According to r2SCAN+D3(BJ), Sb2 Se3 (#62) (remark: doubtful: it includes the strain energy of another functional's geometry) has a formation energy of -0.28 eV per atom. When it is measured, the formation enthalpy is -127.6 kJ/mol (orthorhombic, 298 K).
According to PBE, Ba1 Te3 (#113) has a calculated band gap E<sub>g</sub> of 0.84 eV.
According to PBEsol, O10 Sb1 Ta1 V2 (#75) ((001) plane strained biaxially by -1.6%) has an electron effective mass of 1.17 mₑ.
According to LDA, Ge1 Pt4 V1 (#187) ((0001) plane strained biaxially by -2.4%) has a net magnetic moment μ of 0.16 Bohr magnetons per atom.
According to EAM (force field), Fe1 Ni2 Pt1 (#47) ((001) plane strained biaxially by +2.4%) has an E<sub>strain</sub> of 12.40 meV atom⁻¹ and an average in-plane stress (σ<sub>xx</sub> + σ<sub>yy</sub>)/2 (tensile > 0) of 6.983 GPa.
According to r²SCAN, Mo1 N5 Nb4 (#166) (P = 20 GPa) (remark: doubtful) has an average DOS within approximately ±0.2 eV of the Fermi level of 0.452 states/eV per atom.
According to PBE, GaIn2NAs2 (I-4m2) has an atomic volume of 22.6 Å³ per atom.
At the GFN1-xTB (tight binding) level, Ge3 Si3 Sn2 (#6) ((001) plane strained biaxially by +1.2%) shows an E<sub>strain</sub> of 2.506 meV atom⁻¹ and an average in-plane stress (σ<sub>xx</sub> + σ<sub>yy</sub>)/2 (tensile > 0) of 1.287 GPa.